Simulation summary

| crystal | system | method | remark | adsorption energy E_ads (negative = exothermic) [eV] |
|---|---|---|---|---|
| CO2 adsorbed on bare CoSi2(111), ending in a Si-Co-Si trilayer | coverage 0.91 per nm², intact | vdW-DF2 | not checked against measurements | 0.21 |